Computed values

* Sn2GeSe6 [R-3, #148]: LDA lowest optical phonon frequency at Γ (imaginary shown as negative) 59.48 cm^-1
* RbNaI2O6 [Pm]: r²SCAN lowest optical phonon frequency at Γ (imaginary shown as negative) -56.36 cm^-1
* TaMo4 intermetallic [I4/m, #87]: HSEsol lowest optical phonon frequency at Γ (imaginary shown as negative) 159.6 cm^-1
* strontium copper hydride SrCuH4 [I4/mcm, #140]: HSE06 lowest optical phonon frequency at Γ (imaginary shown as negative) -145.3 cm^-1
* Ga2Li2SeTe3 [C2, #5]: r²SCAN lowest optical phonon frequency at Γ (imaginary shown as negative) 55.83 cm^-1, one-third of the trace of the high-frequency dielectric tensor 6.396, direction-averaged n(0) 2.529
* Pb3HgS2Se2 [R3m]: r²SCAN lowest optical phonon frequency at Γ (imaginary shown as negative) 22.66 cm^-1
* ZrSi2CGe2 [Imm2, #44], (100) in-plane biaxial strain of -1.5%: PET-OMat-S (machine-learned potential) lowest optical phonon frequency at Γ (imaginary shown as negative) 49.12 cm^-1
* zinc-blende AlAs [F-43m], -0.75% biaxial strain in the (001) plane: r²SCAN lowest optical phonon frequency at Γ (imaginary shown as negative) 361.7 cm^-1, Tr(κ_L)/3 at 300 K 103.3 W/mK, lattice contribution to the thermal conductivity normal to the c axis at 300 K 102.4 W/mK, lattice thermal conductivity in the c direction at 300 K 105.1 W/mK, orientation-averaged phonon thermal conductivity at 300 K for isotopically pure material 103.3 W/mK [experiment: unstrained AlAs (F-43m): thermal conductivity 0.8 W/(cm K) (300 K); unstrained AlAs (zincblende, F-43m): thermal conductivity 91 W/(m K) (298 K), thermal conductivity 0.91 W/(cm K) (300 K)]
* ScCuS2 [R-3m]: PBEsol lowest optical phonon frequency at Γ (imaginary shown as negative) 73.22 cm^-1, one-third of the trace of the high-frequency dielectric tensor 7.754, direction-averaged n(0) 2.784
* barium copper arsenide BaCuAs [P-6m2, #187], at the lattice parameters of BaPdAs: PBEsol lowest optical phonon frequency at Γ (imaginary shown as negative) 88.53 cm^-1
* 1T-TaSe2, ε_[1-100] = -1%, uniaxial: rVV10 lowest optical phonon frequency at Γ (imaginary shown as negative) 137.9 cm^-1
* cesium sodium telluride CsNaTe [P-6m2, #187]: vdW-DF-cx lowest optical phonon frequency at Γ (imaginary shown as negative) 52.05 cm^-1